Computed values

When vacant O site in amorphous In–Ga–Zn oxide (In:Ga:Zn = 3:2:1) (independent structural model 7 with 174 atoms) is calculated with HISS (remark: a learned potential made the glass; not checked against measurements), the CTL (+2/0) depth from the CBM, most stable site at each charge is 0.10 eV.
We ran B2GP-PLYP-D3(BJ)//ωB97X-D3(BJ) on the gas-phase ion-pair formation e⁻ + ZnMe(SiH3) → ZnMe⁺ + SiH3⁻ + e⁻ (remark: not checked against measurements) and found that its Eth (thermochemical, 0 K) is 8.91 eV.
We ran r2SCAN+rVV10 on an unsupported 8-cation-layer (101) slab cleaved from ferroelectric o-HfO2 (Pca21) (polar direction c, strained -3% along both in-plane directions, no surface passivation, sides designated by the polarization of the bulk-truncated slab) (remark: this method missed its lab check; the film left that phase as it relaxed, and what it became depends on the search) and found that its relative change in interlayer spacing from the bulk value for cation layers 7 and 8 (layer 1 at the positive face of the polarisation) is -0.8 %.
When an O atom (neighbours In at 2.09 Å (which has 4 O), In at 2.13 Å (4 O), Zn at 2.15 Å (4 O), Zn at 2.16 Å (4 O); 2.55 Å from the defect) at an O vacancy (charge +1; the missing O was bonded to 2 In and 1 Ga; nearest metals Ga at 1.7 Å, In at 2.0 Å, In at 2.3 Å, Ga at 3.3 Å and Zn at 3.8 Å) in amorphous InGaZnO4 of low density (4.75 g/cm³) is calculated with LAK on r2SCAN geometries (remark: not checked against measurements; a learned potential made the glass; this form is never the stable one in HSE06), the oxygen-17 isotropic hyperfine coupling (HFC) is -48.0 MHz, the smallest-magnitude principal value of the ¹⁷O hyperfine tensor is -36.7 MHz, the ¹⁷O hyperfine tensor eigenvalue of second-largest magnitude is -37.3 MHz and the largest-magnitude ¹⁷O A-tensor principal component is -70.1 MHz.